Simulation summary

the Ti-terminated C49 TiSi2(010) / 3.2 O atoms per nm² / Si2-terminated C49 TiSi2(010) junction, listed from the bottom up, close-packed rows parallel by PBEsol (remark: the same calculation in r2SCAN missed its lab check; an idealized interface) → work of separation (at the weakest cut) 2.67 J/m²
CsCl-type IrGa (Pm-3m), r2SCAN structure by r²SCAN with spin–orbit coupling → mean Fermi velocity 8.56 ×10⁵ m/s
amorphous MoO3, OH coverage 4.1 nm⁻² (native MoOx model), reaction O-H* + HfCl4 → O-HfCl3* + HCl at a full inhibitor layer of aniline (bound by aniline + OH* → C6H6N* + H2O; 2.7 per nm²), less one molecule per cell,, surface cell area 1.46 nm² by r²SCAN+rVV10 (remark: not checked against measurements; a structure isn't fully relaxed; one patch of a glass that a learned potential made) → reaction energy (from the separated reactants to the separated products) -0.65 eV
HCl adsorbed at the bare WC(0001) surface terminated by W atoms, molecular adsorption, coverage 1.14 nm⁻² by r²SCAN+rVV10 (remark: at best metastable, as a reacted form is lower in r2SCAN+rVV10) → deformation energy of the surface 0.03 eV, deformation energy of the adsorbate 0.00 eV, interaction energy of the deformed adsorbate and surface -0.44 eV, nonlocal dispersion term of the adsorption energy -0.18 eV, zero-point energy change on adsorption 0.04 eV, highest harmonic wavenumber of the adsorbate 2781 cm-1
cubic C (Fd-3m, #227), B_C at a Lomer edge dislocation, Burgers vector 1/2⟨110⟩, line along ⟨110⟩, glide plane (001), core structure: 5/7 ring, one defect per 10.1 Å of line by r2SCAN (remark: the crystal between the cell's cores is strongly sheared) → distance from B to its nearest atom (at the core, charge -1) 1.62 Å, Löwdin charge of B (at the core, charge -1) 0.00 e, distance of its best site from the core's centre (charge -1) 1.5 Å, excess Voronoi volume of its best site in the clean core (charge -1) 29.4 %
gaseous PtCl3⁺, singlet, cation of: platinum trichloride by ωB97X-D3(BJ) → harmonic wavenumber (mode 1 of 6 in ascending order) 47 cm-1, harmonic wavenumber (mode 2 of 6 in ascending order) 119 cm-1, harmonic wavenumber (mode 3 of 6 in ascending order) 120 cm-1, harmonic wavenumber (mode 4 of 6 in ascending order) 469 cm-1, harmonic wavenumber (mode 5 of 6 in ascending order) 483 cm-1, harmonic wavenumber (mode 6 of 6 in ascending order) 484 cm-1
the transition state of the gas-phase silylation BBr3 + SiH4 → BBr2SiH3 + HBr, singlet path by ωB97X-D3(BJ) → B-Br distance (breaking bond) 2.39 Å, B-Br Mayer bond order (breaking bond) 0.58, H-Si distance (breaking bond) 1.97 Å, H-Si Mayer bond order (breaking bond) 0.18, B-Si distance (forming bond) 2.10 Å, B-Si Mayer bond order (forming bond) 0.77
clean RuAl(110), N atom (bonded to 2 C, and to Al and Ru of the surface) of intact adsorbed pyridine, adsorption density 1.00 nm⁻² by RPBE ΔSCF on r²SCAN+rVV10 geometries (remark: its lab check passed, but had no case like this) → core-level N 1s binding energy (from the Fermi level, calibrated to one measured line) 398.39 eV